r2SCAN+U gives triclinic Ni₃OF₅ (space group No. 1) an electron mass (along [1−10]) of 19 m_e.
r²SCAN predicts that orthorhombic LiScC₂N₄ (space group No. 60) has an electron mass (along a) of 0.92 m_e, an electron mass (along c) of 5.8 m_e and an electron mass (along b) of 5.9 m_e.
r²SCAN gives monoclinic AuCd₂Na₃O₆ (space group No. 12) an electron mass (at 6° from [101]) of 1.0 m_e, an electron mass (along b) of 3.1 m_e and an electron mass (at 6° from [10−1]) of 5.4 m_e.
r²SCAN gives monoclinic IrSnGaS₂ (space group No. 8) an electron mass (at 4° from the normal to the ab plane) of 1.5 m_e and an electron mass (across that direction) of 0.24 m_e.
r²SCAN gives tetragonal Ag₂RaO₄ (space group No. 88) an electron mass (in the ab plane) of 30 m_e and an electron mass (along c) of 7.6 m_e.
r²SCAN predicts that K2Zn2Mo3O12 (space group P21/c) has an electron mass (at 2° from a) of 2.9 m_e and an electron mass (at 2° from the normal to the ab plane) of 48 m_e.
r2SCAN+rVV10 predicts that CrPSe4 (space group P-1) has an electron mass (at 4° from a) of 0.71 m_e, an electron mass (at 12° from b) of 2.2 m_e and an electron mass (at 12° from the normal to the ab plane) of 12 m_e.
r²SCAN predicts that NaTi2V3O12 (space group R-3c) has an electron mass (in the ab plane) of 2.0 m_e and an electron mass (along c) of 2.0 m_e.
r²SCAN gives dolomite-type SrSnB₂O₆ an electron mass (in the ab plane) of 0.55 m_e and an electron mass (along c) of 1.1 m_e.
r2SCAN+U gives Ni₂CoO₅B ludwigite an electron mass (along b) of 0.90 m_e, an electron mass (along a) of 5.2 m_e and an electron mass (along c) of 5.4 m_e.
r²SCAN predicts that tetragonal rubidium tetrafluoroaluminate (space group No. 123) has an electron mass (in the ab plane) of 0.52 m_e and an electron mass (along c) of 0.50 m_e.
r²SCAN predicts that Gd3ScO6 (space group Cmc21) has an electron mass (along b) of 3.4 m_e, an electron mass (along c) of 3.9 m_e and an electron mass (along a) of 6.8 m_e.
r²SCAN predicts that monoclinic AgAsOSe (space group No. 4) has an electron mass (at 21° from a) of 0.56 m_e, an electron mass (along b) of 0.65 m_e and an electron mass (at 10° from [10−1]) of 1.6 m_e.
r2SCAN+rVV10 predicts that C22H18O6 (space group C2) has an electron mass (along b) of 9.8 m_e and an electron mass (along c) of 11 m_e.
r2SCAN+U gives monoclinic CoFeP₂O₈ (space group No. 11) an electron mass (along a) of 11 m_e and an electron mass (along b) of 20 m_e.
r²SCAN gives triclinic Bi₂O₉Se₂ (space group No. 2) an electron mass (at 2° from the normal to the bc plane) of 0.76 m_e, an electron mass (at 16° from [01−1]) of 11 m_e and an electron mass (at 3° from [011]) of 35 m_e.
r²SCAN predicts that trigonal SrGe₄O₉ (space group No. 150) has an electron mass (in the ab plane) of 0.40 m_e and an electron mass (along c) of 0.37 m_e.
r2SCAN+rVV10 predicts that orthorhombic PtRb₂Se₂ (space group No. 71) has an electron mass (along a) of 0.36 m_e, an electron mass (along b) of 0.59 m_e and an electron mass (along c) of 8.4 m_e.
r2SCAN+U predicts that triclinic Ti₇Fe₉O₂₄ (space group No. 1) has an electron mass (at 15° from b) of 7.6 m_e and an electron mass (at 14° from a) of 11 m_e.
r²SCAN predicts that rhombohedral CdMgLi₂Cl₆ (space group No. 146) has an electron mass (in the ab plane) of 0.62 m_e and an electron mass (along c) of 0.56 m_e.
r2SCAN+rVV10 gives monoclinic UNa₃Ge₂Te₆ (space group No. 12) an electron mass (along a) of 2.6 m_e and an electron mass (along b) of 10 m_e.
r2SCAN+U predicts that triclinic Mn₅TiP₆O₂₄ (space group No. 1) has an electron mass (at 3° from [110]) of 0.84 m_e, an electron mass (at 4° from [1−10]) of 0.92 m_e and an electron mass (at 3° from the normal to the ab plane) of 27 m_e.
r2SCAN+rVV10 gives monoclinic CHLiO₂ (space group No. 15) an electron mass (along b) of 4.3 m_e, an electron mass (at 15° from [10−1]) of 4.7 m_e and an electron mass (at 9° from [101]) of 7.4 m_e.
r2SCAN+U+rVV10 predicts that trigonal VCeI₆ (space group No. 162) has an electron mass (along c) of 2.6 m_e.